Computed values

With r2SCAN meta-GGA, we obtain for Ni7Ga2Ge2 (space group #187) a lightness in the CIE L*a*b* color space of 76, a CIELAB a* of 2, a b* of 11 and a CIELAB chroma C* of 11.
With r2SCAN meta-GGA, we obtain for Mg4Ni3Pd (space group #166) a lightness in the CIE L*a*b* color space of 79, a CIELAB a* of 5, a b* of 4 and a CIELAB chroma C* of 6.
With r2SCAN meta-GGA, we obtain for Sr2PdCu2 (space group #15) a lightness in the CIE L*a*b* color space of 74, a CIELAB a* of 3, a b* of 3 and a CIELAB chroma C* of 4.
With r2SCAN meta-GGA, we obtain for PdPt2AgB (space group #123) a lightness in the CIE L*a*b* color space of 84, a CIELAB a* of 1, a b* of 7 and a CIELAB chroma C* of 7.
With r2SCAN meta-GGA, we obtain for LaMg3In2 (space group #12) a lightness in the CIE L*a*b* color space of 84, a CIELAB a* of -1, a b* of 1 and a CIELAB chroma C* of 1.
With r2SCAN meta-GGA, we obtain for BaCu2Sb2 (space group I4/mmm) a lightness in the CIE L*a*b* color space of 76, a CIELAB a* of -1, a b* of 7 and a CIELAB chroma C* of 7.
Calculations on Zn4GaAl (space group #47) with r2SCAN meta-GGA yield a lightness in the CIE L*a*b* color space of 91, a CIELAB a* of 3, a b* of -4 and a CIELAB chroma C* of 5.
With r2SCAN meta-GGA, we obtain for La2ScSnO (space group #123) a lightness in the CIE L*a*b* color space of 74, a CIELAB a* of -2, a b* of 3 and a CIELAB chroma C* of 3.
With r2SCAN meta-GGA, we obtain for SrNi2Ga9 (space group #191) a lightness in the CIE L*a*b* color space of 86, a CIELAB a* of 0.00, a b* of 1 and a CIELAB chroma C* of 1.
With r2SCAN meta-GGA, we obtain for Sc4As2TeSe (space group #10) a lightness in the CIE L*a*b* color space of 62, a CIELAB a* of -1, a b* of -3 and a CIELAB chroma C* of 3.
With r2SCAN meta-GGA, we obtain for MgCu4Si2 (space group R-3m) a lightness in the CIE L*a*b* color space of 77, a CIELAB a* of -4, a b* of -2 and a CIELAB chroma C* of 4.
With r2SCAN meta-GGA, we obtain for Hf2TiInN (space group #123) a lightness in the CIE L*a*b* color space of 75, a CIELAB a* of -2, a b* of -5 and a CIELAB chroma C* of 6.